Simulation summary

Task: estimate the HSE06 on r2SCAN geometries result for a Ga atom (bonded to 4 O; 2.56 Å from the defect) at interstitial H (charge -1; as H on metal; nearest metals In at 1.7 Å, Ga at 2.6 Å, In at 2.7 Å, Ga at 2.8 Å and Zn at 2.8 Å) in amorphous InGaZnO_x (In/Ga/Zn molar ratio 1/4/1) (remark: such values missed their lab check; a learned potential made the glass; usually not the lowest form at this charge).
Answer: ⁷¹Ga NMR quadrupolar coupling parameter C_Q -8.3 MHz

Task: estimate the r2SCAN on HSE06 geometries result for the N-Ti pair (N_O–Ti_Hf) in baddeleyite-type HfO₂ (charge 0, spin 1/2, on the O site with 3 Hf at a mean 2.08 Å, about C1 symmetry, nucleus: O with 3 Hf at 2.04 to 2.14 Å, 2.8 Å from the atom with the most spin) (remark: this charge is never the stable one).
Answer: ¹⁷O NQCC -0.50 MHz and Voronoi spin population of the atom 0.028 electrons

Task: estimate the RPBE//r2SCAN+rVV10 result for the reaction O-WF5* + MeNH2 → O-WF4(NHMe)* + HF (co-reactant's ligand exchange; following O-H* + WF6 → O-WF5* + HF; the grafted W is bonded to one O of the surface) on α-cristobalite SiO₂(101) with a single-silanol surface concentration of 4.9 × 10¹⁴ cm⁻² (1.63 nm² cell) (remark: not checked against measurements).
Answer: E_ads before reaction (negative = bound) -0.04 eV, E(separated products) − E(separated reactants) 0.42 eV, net energy change for adsorption plus surface reaction, starting from separated reactants and excluding product desorption 0.25 eV and gaseous product desorption energy 0.17 eV

Q: What does PBEsol on r2SCAN geometries give for vacancy-mediated Y diffusion in Ru1 Ti1 [Pm3̄m] (on Ti's site, paired with a vacancy of Ti, rich limits set by the pure elements or spontaneous vacancies, ignoring other compounds) (remark: the same calculation in r2SCAN missed its lab check; an upper bound; diffusion in real samples may be far faster)?
A: The Q with thermal equilibrium vacancies (Ru-rich limit) is 4.62 eV and the Q with thermal equilibrium vacancies (Ti-rich limit) is 6.13 eV.

Task: estimate the ωB97X-D3(BJ) result for the product complex of the gas-phase ligand exchange MoBr4 + Al(CH3)3 → Mo(CH3)Br3 + Al(CH3)2Br (triplet).
Answer: Al-Br internuclear distance for the bond formed in going from reactants to products 2.40 Å and Mayer bond index of the Al-Br bond that the reaction creates 0.65

Q: What does r2SCAN+rVV10 give for rocksalt-structured GaN with 8.33% of its cation sites taken by Zn and 8.33% by Ge (stress-free, one quasi-random Ga40Zn4Ge4N48 cell) (remark: not checked against measurements)?
A: The lattice parameter a is 4.215 Å.

Q: What does optB88-vdW//rev-vdW-DF2 give for the surface step AlH₂* + CuCl* → AlH₂Cl* + Cu* on the Al/Cu-terminated (001) surface of η2-CuAl, indexed with b < c < a (remark: the same calculation in rev-vdW-DF2 missed its lab check; the saddle is only one stage's, and another may be higher; DFT didn't follow the whole path)?
A: The activation barrier with respect to the separately adsorbed reactants is 0.40 eV.

Task: estimate the rev-vdW-DF2 result for C adatom on Al/Co-terminated CoAl(110) with 6.6 CO per nm² preadsorbed (0.91 nm² cell) (remark: the layer rearranges into a higher form than its reference, and a lower one may exist).
Answer: minimum adsorbate–surface C–Co distance 1.74 Å and minimum adsorbate–surface C–Al distance 2.05 Å

Q: What does DFT-r2SCAN give for indium at the Σ13 (510)[001] symmetric tilt boundary of body-centered cubic Mo (substituting for Mo 3.5 Å from the boundary plane, one solute atom per 0.76 nm²) (remark: this method missed its lab check)?
A: The segregation energy ΔE_seg from a bulk Mo substitutional site (negative if bound) is 0.04 eV.

Task: estimate the r2SCAN on r2SCAN+rVV10 geometries result for a C atom (in C5H5Ni; bonded to H, 2 C and Ni; one of 5 alike) of the adsorbed product of the step O-H* + NiCp2 → O-Ni(C5H5)* + CpH on hydroxyl-terminated α-Al₂O₃(0001) at a bridging OH coverage of 15.3 nm⁻² (coverage 0.73 per nm²) (remark: the product may have lower forms).
Answer: C Bader charge (ground state) -0.15 e, Bader atomic charge q(C) in the core-hole final state, hole charge counted -1.25 e, Bader electrons gained by the adsorbate upon core-hole creation (overestimates the charge transfer) 0.20 and spread of initial-state C 1s binding-energy shifts over like sites (maximum minus minimum) 0.17 eV

Q: What does LC-ωPBE-D3(BJ)/SMD//B3LYP-D4 give for the Si–N bond-breaking reaction between OH⁻ and a cluster mimicking silicon nitride (SiF₃-NHSiF₃) under aqueous conditions (3 further explicit waters, etchant at 1 mol/L, an alternative to the lowest path found, associative path) (remark: this method missed its lab check; ωB97M-V's Si-N barriers are far below those from measured etch rates)?
A: The Gibbs free energy barrier at 25 °C (largest rise from the reactants or any preceding minimum) is 80.3 kJ/mol.

Task: estimate the RPBE result for N diffusion along the Σ3 (112)[1-10] symmetric tilt grain boundary in bcc W (remark: the same calculation in r2SCAN missed its lab check).
Answer: segregation energy, E_seg, with respect to the most stable bulk site in W (negative for attraction) -1.68 eV